Simulation summary

Calculations on Co5Ta [P-62m, No. 189] with PBEsol+DMFT yield a maximum PM-phase persistent d-shell moment of 0.425 μ_B, a largest instantaneous d-electron local moment of 1.525 μ_B and a quasiparticle mass renormalization of 1.731.

With TPSS, we obtain for Sr3Ru2O7 [I4/mmm] (-2.4% biaxial strain in the (001) plane) a total magnetic moment per atom of 0.28 μB/atom.

Calculations on C10H12Cl2AgN4O2 [P-1] (at 6 GPa) with HSE06+D3(BJ) (remark: doubtful: the average over energy may be far from the value at the Fermi level itself, and can even change the other way) yield a density of states within about 0.4 eV of the Fermi energy of 0.073 states/eV per atom.

Calculations on ZrLaAs2 [R-3m, No. 166] with AM05 yield a density of states within about 0.2 eV of the Fermi energy of 0.455 states/eV per atom and an average band velocity magnitude at EF of 5.409 10⁵ m/s.

Calculations on BiPd6La [P4/mmm, No. 123] with MACE-MPA-0 (machine-learned potential) yield a min. optical phonon freq. at Γ (imag. as negative) of 61.90 cm⁻¹.

Calculations on Cd4SnSe5 [I-4] with MACE-MPA-0 (machine-learned potential) yield a shear modulus (VRH average) of 4.52 GPa, a Young's modulus (Voigt–Reuss–Hill average) of 13.01 GPa, an elastic stiffness coefficient c11 of 41.44 GPa, an elastic stiffness coefficient c12 of 33.82 GPa, an elastic stiffness coefficient c13 of 33.26 GPa and an elastic stiffness coefficient c33 of 44.14 GPa.

With DFT-PBEsol, we obtain for ScCsTe2 [P6_3/mmc, No. 194] (with the lattice vectors of RbScTe2) a Debye temperature from elastic wave velocities of 200.9 K.

Calculations on V2FeBaAgNaO8 [P3m1, No. 156] with DFT-HSE06 (remark: doubtful: a missing or small moment may come from starting with too little spin, or none) yield a calculated band gap of 2.97 eV.